Crystal & Space group & Case & lab value & Theory & Remark & Conduction-band effective mass [m_e] \\
\hline
chalcopyrite AgInS2 & No. 122 & - & - & r²SCAN+rVV10 & - & 0.12 \\
alpha-PbO2-type SnO2 & No. 60 & - & SnO2 (P42/mnm): electron mass = 0.3 m_e (density-of-states) & SCAN & - & 0.20 \\
SrMgSeTe & No. 160 & - & - & DFT (PBEsol) & doubtful & 0.17 \\
LiInO2 & R-3m & - & - & DFT (PBE) & - & 0.32 \\
Ca2TiSnO6 & No. 123 & - & - & DFT (r2SCAN) & doubtful & 0.69 \\
SnSiGe2O8 & No. 2 & -0.5% biaxial strain in the (001) plane & - & MS2 & - & 0.26 \\
chalcopyrite AgGaTe2 & - & - & - & PBEsol+D3 & - & 0.05 \\
Hf2ZrS6 & - & 2D sheet, +1% biaxial strain in its plane & - & DFT (PBEsol) & doubtful & 0.46 \\
Sb4Se3Te3 & No. 31 & +1% biaxial strain in the (010) plane, other dimensions held & - & DFT-LDA & doubtful & 0.17 \\
In2GaAlO6 & No. 187 & -0.75% biaxial strain in the (0001) plane & - & DFT (r2SCAN) & - & 0.27 \\
CsAu & Pm-3m & - & - & DFT (PBEsol) & - & 0.19 \\
Ge3Si3N8 & No. 5 & - & - & DFT (PBEsol) & - & 0.37 \\
Zn4SnSiO8 & No. 216 & - & - & DFT (r2SCAN) & - & 0.27 \\
InGaB2N4 & No. 6 & - & - & DFT (r2SCAN) & - & 0.28 \\
MoSSe & - & 2D sheet, +0.8% uniaxial strain in its plane, at right angles to a shortest lattice vector & - & DFT (PBE) & - & 0.51 \\
AlGa3O6 & No. 146 & +3% biaxial strain in the (0001) plane & - & DFT-LDA & - & 0.26 \\
RbTlO & No. 129 & - & - & DFT (PBEsol) & doubtful & 0.67 \\
Ba2SrZr3O9 & Cmmm & - & - & DFT (PBEsol) & - & 0.48 \\
BaSO4 & Cmcm & - & - & DFT (r2SCAN) & - & 0.51 \\
HfZr2S5Se & No. 156 & - & - & PBE+D3(BJ) & - & 0.56 \\
SnHf3O8 & No. 156 & -3% biaxial strain in the (10-10) plane & - & DFT (PBEsol) & - & 1.11 \\
Mg2HgZnTe4 & No. 8 & - & - & DFT (PBE) & - & 0.10 \\
PbSe & - & 2D sheet, -1.2% biaxial strain in its plane & - & optB88-vdW & - & 0.12 \\
Li4Cl3Br & No. 12 & +2.4% biaxial strain in the (010) plane, other dimensions held & - & DFT (PBEsol) & - & 0.44 \\
YNbO4 & No. 14 & +1.2% uniaxial strain along [001] & - & DFT (PBE) & doubtful: the differences between the cells may be largely numerical noise or rounding & 0.70 \\
In2PI & No. 187 & - & - & rev-vdW-DF2 & doubtful & 1.62 \\
MgAg2SiTe4 & No. 82 & - & - & DFT (PBEsol) & - & 0.10 \\
Sc5AlIn2N8 & No. 3 & -2.25% biaxial strain in the (001) plane & - & DFT (PBEsol) & doubtful & 0.44 \\
Mg4SSeTe2 & No. 139 & - & - & DFT (PBE) & - & 0.26 \\
Zn5SeTe4 & R3m & - & - & PBE+D3 & - & 0.10 \\
monoclinic SrC2 & - & -3% uniaxial strain along [001], other dimensions held & - & optB88-vdW & - & 0.48 \\
Zn4SiGe3N8 & P1 & -2.4% uniaxial strain along [010] & - & DFT (PBE) & - & 0.22 \\